Computed values

- NiRu4Y5 [#123]: MACE-MPA-0 (machine-learned potential) elastic constant C44 38.98 GPa, Poisson's ratio (Hill average) 0.277, longitudinal speed of sound in a polycrystal 4.624 km/s, transverse speed of sound in a polycrystal 2.568 km/s, elastic Debye temperature 314.1 K
- Al5Mn2Sc [#139], neutral missing Sc atom (v_Sc), 32-atom cell, μi = μi(pure element): r²SCAN formation energy 2.74 eV
- VSe2 (vanadium diselenide) [#12]: rev-vdW-DF2 density of states within about 0.4 eV of the Fermi level 0.600 states/eV per atom
- Ni (nickel) [#166], neutral H at an interstitial site (H_i), supercell of 27 atoms: HSE06 (remark: doubtful: the run may have ended in a false, metastable or unconverged electronic or spin state) density of states within about 0.4 eV of the Fermi level 0.222 states/eV per atom, spin polarisation near the Fermi level -22.66 %, net spin moment of the cell 23.99 μB, largest spin moment on one atom 1.110 μB